the gas-phase dissociation WCl2(OH) → WCl2 + OH by r2SCAN-D4//ωB97X-D3(BJ) (remark: not checked against measurements; a ground state's spin is unsure) → bond dissociation energy (BDE) at 0 K 4.84 eV